Simulation summary

RuIrNiAl3 (space group P3m1) by DFT (PBEsol) → resistivity times mean free path, ρλ (in the basal plane) 13.10 10⁻¹⁶ Ω m², resistivity times mean free path, ρλ (along c) 14.56 10⁻¹⁶ Ω m², Poisson's ratio (Hill average) 0.316, longitudinal speed of sound in a polycrystal 5.944 km/s, transverse speed of sound in a polycrystal 3.085 km/s, elastic Debye temperature 439.6 K